Calculated properties

Formula, Space group, System, Theory, Remark, Result
zincblende BP, -, point defect Fe_B, r²SCAN, this charge state isn't settled, QTAIM charge of the Fe atom with the defect in the -1 charge state 0.19 e
GaAl7N8, Cm, "interstitial Fe, an ordered alloy", r²SCAN, -, QTAIM charge of the Fe atom with the defect in the +3 charge state 1.00 e; QTAIM charge of the Fe atom with the defect in the +2 charge state 0.69 e; QTAIM charge of the Fe atom with the defect in the +1 charge state 0.37 e; QTAIM charge of the Fe atom with the defect in the 0 charge state -0.04 e; QTAIM charge of the Fe atom with the defect in the -1 charge state -0.44 e
InAs, -, point defect Fe_i, r²SCAN+rVV10, -, QTAIM charge of the Fe atom with the defect in the +2 charge state 0.73 e; QTAIM charge of the Fe atom with the defect in the +1 charge state 0.53 e
InAl7N8, Cm, "point defect Fe_In, ordered alloy", r²SCAN, this charge state isn't settled, QTAIM charge of the Fe atom with the defect in the +2 charge state 1.56 e
InN, -, point defect Fe_i, r²SCAN, -, QTAIM charge of the Fe atom with the defect in the +3 charge state 1.22 e; QTAIM charge of the Fe atom with the defect in the +2 charge state 0.96 e
wurtzite CdS, P6_3mc, point defect Fe_Cd, r²SCAN+rVV10, -, QTAIM charge of the Fe atom with the defect in the +1 charge state 1.30 e; QTAIM charge of the Fe atom with the defect in the 0 charge state 1.11 e
2H-MoS2, -, point defect Fe_Mo, r²SCAN+rVV10, -, QTAIM charge of the Fe atom with the defect in the +1 charge state 0.83 e; QTAIM charge of the Fe atom with the defect in the -1 charge state 0.97 e; QTAIM charge of the Fe atom with the defect in the -2 charge state 1.03 e
tetragonal BaTiO3, -, point defect Fe_Ba, r²SCAN, the perfect host is probably unstable at 0 K, QTAIM charge of the Fe atom with the defect in the +2 charge state 1.80 e; QTAIM charge of the Fe atom with the defect in the +1 charge state 1.54 e; QTAIM charge of the Fe atom with the defect in the 0 charge state 1.36 e